When Cd3SeTe2 [P6_3mc] is calculated with PET-MAD-S 1.6 (machine-learned potential), the average κ_L at 300 K is 2.993 W m⁻¹ K⁻¹, the κ_L perpendicular to c at 300 K is 2.981 W m⁻¹ K⁻¹, the lattice thermal conductivity parallel to c (300 K) is 3.017 W m⁻¹ K⁻¹ and the direction-averaged lattice contribution to the thermal conductivity at 300 K with every element isotopically pure is 3.031 W m⁻¹ K⁻¹.